CdWN2 (P63/mmc, No. 194); PET-OMAD-S (machine-learned potential) (remark: without LO-TO splitting); highest phonon wavenumber at q = 0 (without LO–TO splitting): 686 1/cm
AuC4N3 (Ima2, No. 46); HSE06+D3 (remark: without LO-TO splitting); highest phonon wavenumber at q = 0 (without LO–TO splitting): 2387 1/cm